Formula	Space group	System	Method	Defect relaxation volume away from the fault, in the bulk-like region [Å³]
cubic SiC	F$\bar{4}$3m, cubic	Ge_C at the (111) intrinsic stacking fault, q = 0	r²SCAN (VASP)	16.6